When Y2AlSi2 (space group Immm) (+1% biaxial strain in the (001) plane, other dimensions held) is calculated with LDA, the density of states within about 0.2 eV of the Fermi level is 0.506 states/eV per atom, the energy relative to the unstrained cell is 2.658 meV/atom and the mean in-plane stress, positive in tension is 2.168 GPa.
We ran HSE06 on tetragonal AlZn2NaS4 (space group I-42m, #121) (remark: doubtful) and found that its hole mass (harmonic mean over directions) is 0.594 m_e.
When monoclinic AlAuAg3 (space group Cm, #8) is calculated with PET-OMAD-S (machine-learned potential), the volume is 16.3 Å³ per atom.
When tetragonal PdRh2Ru (space group P4/mmm, #123) is calculated with r2SCAN, the phonon-limited resistivity at 300 K is 9.6 μΩ cm.
When orthorhombic InLa (space group Cmcm, #63) is calculated with PBEsol (remark: without LO-TO splitting), the highest zone-center phonon is 152 cm⁻¹.
We ran optPBE-vdW on Hf2TaCu (space group P4/mmm) and found that its density of states within about 0.2 eV of the Fermi level is 1.023 states/eV per atom and its mean Fermi velocity is 3.221 10⁵ m/s.
We ran PBEsol on tetragonal AlB2N3 (space group I-4m2, #119) (under biaxial strain of +0.5% in the (001) plane) and found that its volume is 7.3 Å³ per atom.
When tetragonal CrV7 (space group I4/mmm, #139) is calculated with PBEsol, the bulk modulus is 206 GPa.
When trigonal AlIn5Sb3As3 (space group P3m1, #156) is calculated with PBEsol, the lowest optical phonon at the zone centre (negative if imaginary) is 23.81 cm⁻¹, the mean lattice thermal conductivity at 300 K is 6.807 W/(m K), the lattice thermal conductivity across the c axis at 300 K is 7.755 W/(m K) and the mean lattice thermal conductivity at 300 K with a single isotope of each element is 6.822 W/(m K).
When tetragonal AlNi2La2Si (space group P4mm, #99) is calculated with AM05, the density of states within about 0.2 eV of the Fermi level is 0.638 states/eV per atom.
We ran LDA on hexagonal TiK2H6 (space group P-62m, #189) and found that its hole mass (harmonic mean over directions) is 2.892 m_e.
We ran HSE06 on orthorhombic TiHf4Sc (space group Amm2, #38) (under biaxial strain of -1.2% in the (100) plane) and found that its density of states within about 0.2 eV of the Fermi level is 0.491 states/eV per atom, its energy relative to the unstrained cell is 3.996 meV/atom and its mean in-plane stress, positive in tension is -2.573 GPa.
When Heusler InPd2Gd is calculated with PET-OMat-S (machine-learned potential), the lowest optical phonon at the zone centre (negative if imaginary) is 51.23 cm⁻¹.
We ran HSE06 on monoclinic Sn2Pb2Se2TeS (space group Cm, #8) (-1.6% [010] uniaxial strain) (remark: doubtful: the cells may differ in a second way, such as a distortion that only some of them made, so their differences needn't come from the stated change) and found that its lattice constant a is 14.47 Å, its lattice constant c is 7.627 Å, its density is 6.953 g/cm³, its mean distance to the nearest neighbour is 2.900 Å, its shortest distance from Te to its first shell of neighbours is 3.017 Å and its longest distance from Te to its first shell of neighbours is 3.317 Å.
As measured, GaP0.5As0.5 (alloy, F-43m) has a band gap of 2.05 eV. We ran EV93 on trigonal Ga2PAs (space group P3m1, #156) and found that its calculated band gap is 1.32 eV.
When Bi2S3 (Pnma) is measured, the smallest direct gap is 1.7 eV (electrodeposited film). We ran DD-RSH-CAM+SOC on bismuthinite (Bi2S3) (space group Pnma, #62) (-1.6% [001] uniaxial strain) and found that its calculated smallest direct gap is 1.424 eV.
When rhombohedral KSbSe2 (space group R-3m, #166) is calculated with MS0, the electron effective mass is 0.20 electron masses.
We ran PBEsol on hexagonal InTlThF6 (space group P-6, #174) (under biaxial strain of +3% in the (0001) plane) and found that its energy relative to the unstrained cell is 8.529 meV/atom and its mean in-plane stress, positive in tension is 2.543 GPa.
When tetragonal NbZr2Te2 (space group I4/mmm, #139) is calculated with r²SCAN+D3(BJ), the formation energy is -0.77 eV per atom.
When Zr3Cu4Si2 (space group P-62m) (on the lattice of Zr3Cu4Ge2) is calculated with PBEsol (remark: doubtful), the resistivity from phonons at 300 K (in the basal plane) is 92.90 μΩ cm, the resistivity from phonons at 300 K (along c) is 77.84 μΩ cm, the electron-phonon coupling constant λ is 0.388 and the electrons' mean free path at 300 K is 4.355 nm.
When EuAgSeF (space group P4/nmm) is calculated with PBEsol+SOC, the magnetic moment is 1.73 μB per atom.
When tetragonal IrV2Ti2 (space group I4/mmm, #139) is calculated with r2SCAN, the density of states within about 0.2 eV of the Fermi level is 0.954 states/eV per atom, the Drude plasma energy (mean over directions) is 4.258 eV, the Drude plasma energy (in the basal plane) is 4.859 eV, the Drude plasma energy (along c) is 2.678 eV, the resistivity times mean free path, ρλ (mean over directions) is 9.094 10⁻¹⁶ Ω m² and the resistivity times mean free path, ρλ (in the basal plane) is 6.952 10⁻¹⁶ Ω m².
We ran r2SCAN on rhombohedral HgZrSe2 (space group R-3m, #166) and found that its lattice constant a is 3.782 Å, its lattice constant c is 27.56 Å, its density is 6.562 g/cm³ and its mean distance to the nearest neighbour is 2.952 Å.
When PtS (space group P42/mmc) (-0.5% uniaxial strain along [100]) is calculated with CHGNet 0.3.0 (machine-learned potential), the lowest optical phonon at the zone centre (negative if imaginary) is -136.6 cm⁻¹.
When trigonal CdYCsI6 (space group P312, #149) is calculated with HSE06, the calculated smallest direct gap is 3.467 eV.
We ran r2SCAN on Au7Ga (space group Fm-3m) and found that its density of states within about 0.2 eV of the Fermi level is 0.301 states/eV per atom.
We ran r2SCAN on rhombohedral Ga3RuMg2 (space group R-3m, #166) (under biaxial strain of -1% in the (0001) plane) and found that its lattice constant a is 5.183 Å, its lattice constant c is 12.49 Å, its density is 6.151 g/cm³, its mean distance to the nearest neighbour is 2.688 Å, its shortest distance from Ga to its first shell of neighbours is 2.564 Å and its longest distance from Ga to its first shell of neighbours is 3.066 Å.
We ran rev-vdW-DF2 on tetragonal AlRu2Ta (space group I-4m2, #119) (remark: doubtful: it includes the strain energy of another functional's geometry) and found that its formation energy is -0.39 eV per atom.
When Sn3NbGa2N2 (space group P3m1) is calculated with BEEF-vdW, the volume is 20.1 Å³ per atom.
We ran r2SCAN on orthorhombic AlNaSTe (space group I2_12_12_1, #24) and found that its formation energy is -1.12 eV per atom.
We ran AM05 on monoclinic GeSi3C6 (space group Cm, #8) (at 10 gigapascals) and found that its density of states within about 0.2 eV of the Fermi level is 0.147 states/eV per atom.
When rhombohedral Bi4Te3 (space group R-3m, #166) is calculated with r²SCAN+D3(BJ), the lowest optical phonon at the zone centre (negative if imaginary) is 13.67 cm⁻¹.